According to r2SCAN+rVV10, acetic acid adsorbed on amorphous Ta2O5 with 4.7 OH per nm² (coverage 0.79 per nm², intact) (remark: not checked against measurements; one small patch, and a learned potential made the glass; the surface is metastable, as it has a lower form; at best metastable, as a reacted form is lower in r2SCAN+rVV10) has an adsorption energy, negative when adsorption is favourable of -1.30 eV. At the RPBE on r2SCAN geometries level, vacancy-assisted Co migration in tetragonal Ru2Al3 in I4/mmm, No. 139 (Ru-substitutional, in a pair with V_Ru, rich limits at Δμi = 0 or zero vacancy formation energy, whichever is reached first, without other compounds) (remark: the same calculation in r2SCAN missed its lab check; an upper bound; diffusion in real samples may be far faster) shows an activation energy of diffusion with equilibrium vacancies, Ru-rich of 5.19 eV and an activation energy of diffusion with equilibrium vacancies, Al-rich of 3.51 eV. At the r2SCAN+rVV10 level, Pr-substituted m-phase HfO2 (P21/c) with a Pr cation fraction of 6.25% and a compensating O-vacancy fraction of 1.56% (zero stress, one Hf30Pr2O63 special quasirandom structure (SQS)) shows an average bond length of Pr of 2.329 Å. According to PBEsol at r2SCAN's lattice, the complex formed by a vacancy on the Te sublattice and H at an interstitial site in cubic ZnTe (zinc telluride) in F-43m, No. 216 (charge +1, C2v symmetry, local vibrational mode: the 2nd highest of 4 found about its light atoms, a bend or wag of H across its bonds to Zn and Zn) has an ω_harm (64-site cell, 1 k-point) of 704 cm⁻¹. According to RPBE//rev-vdW-DF2, CH3CHCH2 adsorbed on Al/Cu-terminated θ-CuAl2 (101) slab (remark: the same calculation in rev-vdW-DF2 missed its lab check) has a surface binding energy of the adsorbate, Eb (negative if bound) of 0.34 eV and an E_form using CH4 gas and H2 gas as references of 3.38 eV. According to RPBE on rescaled PBEsol geometries, the step edge parallel to [001] between (110) terraces of cubic Ir (iridium) in Fm-3m, No. 225 (no reconstruction, monolayer-high, from the (210) vicinal surface with 4.1 Å wide terraces) (remark: rough, as it depends on the slab's thickness; such dipoles came out smaller than the few measured ones) has an electric dipole moment of one repeat length of step (positive for work function change ΔΦ < 0) of -0.026 D. At the r²SCAN level, the Ga2In≡As• dangling-bond center near the Al2O3/In0.5Ga0.5As(110) interface (1.1 Å into the In0.5Ga0.5As from interface 2, the lower (110) face of In0.5Ga0.5As against Al2O3, total charge 0, reaction: As-H → bare As + H on a nearby anion) (remark: one path at one site in one model; an end point may not be fully relaxed; more than one step, with one saddle converged; the path dips below its start; not checked against measurements) shows an activation energy of the forward reaction of 0.89 eV. At the GGA-PBEsol level, the band of the O-H stretch of hydrogen-bonded OH bonded to Si (one mode per cell) at the reacting site before the step O-MoCl3(OH)* + H2O → O-MoCl2(OH)2* + HCl (earlier: MoCl5 binds at O-H and loses Cl as HCl, then H2O replaces the grafted group's Cl with OH, releasing HCl) on hydroxylated α-cristobalite SiO2(101) (single silanols, 4.9 OH/nm²) (lateral cell size 1.6 nm²) (remark: not checked against measurements) shows an infrared intensity per cell for polarization perpendicular to the surface of 180 km/mol. According to r²SCAN, an O atom (bonded to 2 Ga and 1 Zn; 2.61 Å from the defect) at an O vacancy (charge +2; the missing O was bonded to 2 Ga and 1 Zn; nearest metals Ga at 2.0 Å, Zn at 2.5 Å, Zn at 3.1 Å, Ga at 3.2 Å and Zn at 3.4 Å) in amorphous indium gallium zinc oxide with an atomic ratio of In:Ga:Zn = 1:3:6 (remark: not checked against measurements; a learned potential made the glass; includes a lasting rearrangement of the glass; without the cell's charged background, about 0.2 eV higher per unit of positive charge; with the core hole its sign may differ) has an O 1s BE shift (initial state only) vs. mean O BE of the defect-free film of 0.61 eV and a ΔEB(O 1s, initial state) with respect to the same site in the defect-free cell of 0.43 eV. At the LAK on r2SCAN geometries level, an O atom (bonded to 4 In; 3.35 Å from the defect) at interstitial H (charge -1; as a hydroxyl; nearest metals In at 2.5 Å, In at 2.6 Å, In at 2.8 Å, In at 2.8 Å and In at 3.0 Å) in non-crystalline In2O3 (remark: such values missed their lab check; a learned potential made the glass; it may ionize in a larger cell; metals trap two of the electrons, and in HSE06 such forms are almost never as stable as charge +1; includes a lasting rearrangement of the glass) shows a ¹⁷O quadrupolar coupling constant C_Q of -2.62 MHz. According to optB88-vdW//rev-vdW-DF2, SiH3CH3 adsorbed on Si-terminated NiSi2(111) precovered with 15.6 Si per nm² (1.15 nm² cell) (remark: the same calculation in rev-vdW-DF2 missed its lab check on clean surfaces) has a surface binding energy of the adsorbate, Eb (negative if bound) of -0.30 eV and a shift in adsorption energy vs. the clean surface (positive if weaker) of 0.04 eV. At the r2SCAN on HSE06 geometries level, the complex formed by a N dopant on an O site and a Si dopant on an Y site in bixbyite yttrium(III) oxide (charge +3, spin 1/2, on the Y site with 6 O at a mean 2.28 Å, about C1 symmetry, nucleus: O with 1 Si at 1.66 Å and 3 Y at 2.35 to 2.59 Å, 2.61 Å from the atom with the most spin) shows a ¹⁷O CQ of -2.96 MHz and an integrated spin magnetization in the atom's Voronoi volume of 0.021 electrons. At the rev-vdW-DF2 level, the decomposition of surface-bound CH3CH2I to surface-bound CH3CHI and H on Ru(0001) with 5.9 coadsorbed CH3 per nm² (simulation cell of 1.02 nm² in the surface plane) (remark: this method missed its lab check on clean surfaces' barriers; an adsorbed state may be short-lived; the barrier may be too high, as the path starts above the reactants' lowest state) shows an Ea of the reverse step, with the products adsorbed apart as the reference of 0.74 eV. At the transition-state theory on RPBE with PBEsol's prefactor level, one adsorbed S atom on an Mo(100) substrate (remark: the same calculation in r2SCAN+rVV10 missed its lab check on barriers) shows a single-path hopping rate in the most favorable direction at 25 °C of 0.057 s⁻¹, a single-path hopping rate in the most favorable direction at 100 °C of 38 s⁻¹, a single-path hopping rate in the most favorable direction at 250 °C of 61000 s⁻¹ and a single-path hopping rate in the most favorable direction at 400 °C of 3.7e+06 s⁻¹. At the HSE06 on r2SCAN geometries level, interstitial Ni at the P core of the 30° Shockley partial in InP in F-43m (Burgers vector 1/6⟨112⟩, line along ⟨110⟩, glide plane (111), core structure: glide set, with its core atoms paired along the line, one defect per 16.7 Å of line) (remark: the same calculation in r2SCAN missed its lab check in Si; a lower bound; includes the potential of a charged line, which depends on the cell) shows a binding energy to the dislocation (positive = attractive) for a mid-gap Fermi level, charge state -1 at the core and +1 in the bulk of 0.45 eV. According to r²SCAN, Sb_Ru substitutional defect in amorphous Ru70Ta30 (unweighted average over sites) (remark: this method missed its lab check; a learned potential made the glass; only 2 sites gave a value; sites were chosen for an easy hop of the host's atom) has a vacancy-mechanism activation energy referenced to Ru self-diffusion, ΔEm − Eb with Eb positive for attraction of -0.93 eV. At the PBEsol ΔSCF on r2SCAN+rVV10 geometries level, a C atom (in C2H5Al; bonded to 2 H and Al) of the adsorbed product of the step O-AlMe2* + O → O-AlMe(CH2)* + OH (earlier: AlMe3 monomer binds at O-H and loses Me as CH4) on hydroxylated α-Al2O3(0001) slab carrying 15.3 bridging OH groups per square nanometer of surface (adsorbed at a surface density of 0.73 × 10¹⁴ per cm²) (remark: not checked against measurements; the product may have lower forms; less sure, as electrons probably drifted into a level that the hole pulls down; about the mean of a spin-split line) shows a chemical shift of the carbon 1s binding energy relative to carbon bound to 3 H and Al in vapour-phase trimethylaluminium of -1.67 eV. At the G0W0 from r2SCAN + r2SCAN relaxation energies level, an As dopant on a Zn site in cubic ordered Mg0.125Zn0.875Se in F-43m, No. 216 (ordered alloy, Wyckoff position 4b, coordinated by 4 Se at an average distance of 2.47 Å) (remark: a charge may not be stable; the host's gap may be too narrow; not converged with the cell's size; not checked against measurements) shows an ε(2+/+) − Ev of 0.30 eV. At the HSE level, Zn on Sn's site next to a vacancy of O in rutile SnO2 in P42/mnm (in its lowest form at each charge) (remark: the supercell may bias an open shell's anisotropy; not checked against measurements) shows an ε(+2/+1) − E_VBM at ΔV/V = -1.5% (hydrostatic) of 0.493 eV, an ε(+2/+1) − E_VBM at ΔV/V = +1.5% (hydrostatic) of 0.511 eV, a Fermi level above EV at which the stable charge state changes between +2 and +1, with +2% biaxial strain in the (001) plane of 0.384 eV, a (+2/+1) charge transition level above the VBM at -1% strain under uniaxial stress along [100], most favorable defect orientation of 0.545 eV and a (+2/+1) charge transition level above the VBM at +1% strain under uniaxial stress along [100], most favorable defect orientation of 0.517 eV. According to dielectric-dependent r2SCAN hybrid on r2SCAN geometries, Ge dopant replacing Si at the Frank partial bounding an intrinsic stacking fault in cubic Si (silicon) in Fd-3m, No. 227 (Burgers vector 1/3⟨111⟩, line along ⟨110⟩, fault plane (111), core structure: 5/7 ring, with every atom fourfold, one defect per 15.4 Å of line) (remark: the same calculation in r2SCAN missed its lab check) has a segregation energy to the dislocation for charge state 0, sign chosen so that positive means attraction of 0.13 eV. According to HSE, C on Si's site near the interface of SiO2 on 4H-SiC(1-100) (1.3 Å into the 4H-SiC from interface 2, at a site bonded to 3 C + 1 O) (remark: one site in one model; this method missed its lab check) has an A_iso(C-13) at the site of maximum spin density, q = -1 of 127.0 MHz. According to HSE, the complex formed by a B dopant on an Al site and H at an interstitial site in wurtzite aluminum nitride (charge 0, spin 1/2, about Cs symmetry, nucleus: H with 1 N at 1.02 Å, part of the defect, 1.88 Å from the atom with the most spin) (remark: this charge is never the stable one) has a ¹H isotropic hyperfine coupling constant of 0.68 MHz, a T(¹H) (A∥ = A_iso + 2T) of 7.68 MHz, an integrated spin magnetization in the atom's Voronoi volume of 0.027 electrons and a site-projected net spin of p character (PAW sphere) of 0.002 electrons. At the rev-vdW-DF2 level, CH2CC adsorbed on Co/Si-terminated CoSi2(110) shows a total net Bader charge summed over the adsorbate atoms of -1.48 e, a work function shift on adsorption at 1 adsorbate per 1.21 nm² of -0.21 eV and a highest adsorbate normal-mode frequency (harmonic approximation) of 3009 cm⁻¹. At the DD-PBE0 on HSE06 geometries level, Zr on La's site next to interstitial H in hexagonal La2O3 in P-3m1 (charge +1, spin 1/2, about C1 symmetry, nucleus: H with 1 O at 1.02 Å, 1 Zr at 2.42 Å and 3 La at 2.69 to 2.91 Å, part of the defect and with the most spin) (remark: this charge is never the stable one) shows a ¹H isotropic hyperfine coupling constant of 9.30 MHz, a T(¹H) (A∥ = A_iso + 2T) of 28.0 MHz and an integrated spin magnetization in the atom's Voronoi volume of 0.340 electrons. At the GGA-PBEsol level, the band of the Hf-O stretch of OH bonded to Ga and Hf (one mode per cell) at the reacting site after the step O-H* + HfCl4 → O-HfCl3* + HCl on amorphous InGaZnO4 with 6.9 OH per nm² (1.2 nm² cell) (remark: one small patch, and a learned potential made the glass; the product may have lower forms) shows a mean length of the bonds involved in the stretch of 2.130 Å. According to binary-encounter-Bethe (BEB) theory on Hartree-Fock orbitals with an ωB97M-V threshold, gaseous PbO (name: lead monoxide) (remark: not checked against measurements; its ionization threshold is unsure; too low, as an outer core shell is left out) has an electron-impact total ionization cross section (TICS) at 10 eV of 0.165 Å², an electron-impact total ionization cross section (TICS) at 12 eV of 0.884 Å², an electron-impact total ionization cross section (TICS) at 15 eV of 1.87 Å² and an electron-impact total ionization cross section (TICS) at 20 eV of 3.27 Å². At the BEEF-vdW on rev-vdW-DF2 geometries level, an ordered monolayer of the phosphonic acid C6H7O3P (R-PO(OH)2 → RPO3* + H2, R = phenyl) on pristine Pt(111) (3.75 molecules/nm², 1 per cell) (remark: not checked against measurements) shows an energy of reaction per attached molecule starting from the unfunctionalised substrate and the gas (negative if downhill) of 0.38 eV and a Φ_bare of 5.92 eV. According to r2SCAN+rVV10 on r2SCAN geometries, an extra Y atom in amorphous Zr2Al2O7 (charge +3, Fermi level at mid-gap, mean over cells' lowest sites) (remark: not checked against measurements; a learned potential made the glass) has a solution energy relative to bulk Y of -4.82 eV and a solution energy (atomic Y reference) of -9.16 eV. According to r2SCAN+rVV10, a polar Pca2_1 HfO2(001) slab between the (110) faces of two tungsten electrodes shorted together (8 cation planes thick, bcc W strained to fit the film, abrupt single-domain model, polarization counted from cubic fluorite, with 1/2 O added for each outermost cation at its top interface, polarized toward the top interface) (remark: not checked against measurements) has a zero-field OOP polarization of the mid-film geometry (ref. cubic fluorite) of 57.0 μC/cm², an electric displacement D at the film center of 57.7 μC/cm², a through-thickness strain in the middle of the film relative to bulk strained to the same in-plane lattice of -0.1 % and a bulk value of the average out-of-plane cation–anion polar shift of 0.29 Å. At the r2SCAN+rVV10//rev-vdW-DF2 level, SiH2I2* → SiHI2* + H* on Si-terminated Mo3Si(110) with 8.9 Si/nm² preadsorbed (simulation cell of 1.35 nm² in the surface plane) (remark: the same calculation in rev-vdW-DF2 missed its lab check on clean surfaces' barriers; an adsorbed state may be short-lived; DFT didn't follow the whole path) shows an Ea of the reverse step, with the products adsorbed apart as the reference of 1.18 eV. At the r²SCAN level, hexagonal WC (tungsten carbide) in P-6m2, No. 187 (WC-type phase, compressed in the [10-10] direction under uniaxial stress conditions) (remark: past the first instability in r2SCAN) shows a d(W–C) of the most stretched bond at compressive strain εc = 16% of 2.227 Å, a d(W–C) of the most stretched bond at compressive strain εc = 17% of 2.235 Å and a d(W–C) of the most stretched bond at compressive strain εc = 18% of 2.248 Å. According to RPBE, He at an interstitial site in cubic Co (cobalt) in Fm-3m, No. 225 (FM, ground-state site, 4-fold Co coordination of He, μ(He) from He gas) (remark: not checked against measurements) has an E_sol (no ZPE) of 4.57 eV and a solution energy E_sol including zero-point energy of 4.65 eV.